Computed values

Bi₂FeO₆ (space group P4₂/mnm), substitutional As on the Bi site, site fraction 1/8; r²SCAN; a 4.826 Å; c-axis length 9.779 Å; average nearest-neighbor distance at the 6-coordinate dopant site 1.892 Å; relative change in mean atomic volume -2.897 %